crystal & space group & system & theory & remark & result \\
\hline
Fe$_{7}$Pb & I4/mmm & - & DFT (LDA) & - & magnetic moment 1.9 Bohr magnetons per atom \\
IrGe$_{2}$ & Fm$\bar{3}$m & - & DFT-HSE06 & - & electronic density of states near the Fermi level (within about 0.2 eV) 0.353 states/eV per atom; average band velocity magnitude at E$_{F}$ 8.914 10⁵ m/s \\
C4H4TlI3N2 & P-1 & +1.5% uniaxial strain along [010], other dimensions held & rVV10 & doubtful & effective mass of electrons 1.67 m₀ \\
SrZn$_{2}$O$_{3}$ & Immm & - & DFT-r2SCAN & - & V/N 12 Å³/atom \\
La$_{2}$InTe & R$\bar{3}$m & - & SevenNet-l3i5 (machine-learned potential) & doubtful: it relaxed to a cell whose proportions differ from the given one's by over 8%; without LO-TO splitting & maximum zone-center phonon frequency (no LO-TO splitting) 107 cm^-1 \\
Ta2Mo3 & I4/mmm & - & DFT-PBEsol & - & C$_{33}$ 435.4 GPa; C$_{44}$ 85.59 GPa; Poisson's ratio from the Hill-averaged bulk and shear moduli 0.317; longitudinal sound speed in the polycrystalline material 5.430 km/s; transverse acoustic velocity v$_{T}$ in polycrystalline form 2.810 km/s; Debye temperature from elastic constants 370.8 K \\
SrIn$_{2}$S$_{4}$ (strontium indium sulfide) & I422 & - & DFT-r2SCAN & - & directional harmonic mean hole mass ⟨1/m$_{h}$*⟩⁻¹ 0.922 m₀; G$_{VRH}$ 19.38 GPa; Hill Young's modulus E$_{H}$ 48.99 GPa; C$_{11}$ 53.55 GPa; C$_{12}$ 20.40 GPa \\
Rb$_{2}$PdF$_{3}$Cl & Amm2 & - & DFT-r2SCAN & doubtful & directional harmonic mean hole mass ⟨1/m$_{h}$*⟩⁻¹ 2.155 m₀ \\
Ba$_{2}$PbRu$_{3}$O$_{9}$ & R$\bar{3}$m & - & SevenNet-l3i5 (machine-learned potential) & - & formation energy -1.5 eV atom⁻¹ \\
Hf$_{3}$B$_{2}$ & P4/mbm & - & PET-OMat-S (machine-learned potential) & - & C$_{44}$ 114.4 GPa; Poisson's ratio from the Hill-averaged bulk and shear moduli 0.279; longitudinal sound speed in the polycrystalline material 4.560 km/s; transverse acoustic velocity v$_{T}$ in polycrystalline form 2.526 km/s; Debye temperature from elastic constants 342.6 K \\
V$_{2}$MoO$_{6}$ & P$\bar{3}$1m & (0001) in-plane biaxial strain of +2.4% & DFT-HSE06 & - & largest atomic spin magnetic moment 1.682 μB \\
KLi$_{2}$Ag$_{3}$O$_{6}$ & C2/m & - & DFT-r2SCAN & - & D$_{calc}$ 4.915 g/cm3; average distance from each atom to its closest neighbor 2.062 Å; cell parameter a 10.55 Å; lattice constant b 11.00 Å; c-axis lattice parameter 6.532 Å; lattice angle β of the conventional cell 122.6 degrees \\
Ru$_{6}$Ag$_{6}$CuNi$_{3}$ & Fmm2 & applied [001]–[100] shear of +2.25% & HSEsol & - & electronic density of states near the Fermi level (within about 0.4 eV) 0.597 states/eV per atom \\
NaBaHgBi & F-43m & +0.5% biaxial strain in the (111) plane & SCAN0 & - & computed VBM–CBM gap 1.7 eV \\
CaCd$_{2}$S$_{3}$ & C2/m & - & WC & - & directional harmonic mean hole mass ⟨1/m$_{h}$*⟩⁻¹ 0.475 m₀ \\
Mn2FeCoC4 & I-4 & - & optB86b-vdW & - & electronic density of states near the Fermi level (within about 0.2 eV) 0.434 states/eV per atom; spin polarisation in the vicinity of the Fermi level -92.36 %; largest atomic spin magnetic moment 0.711 μB \\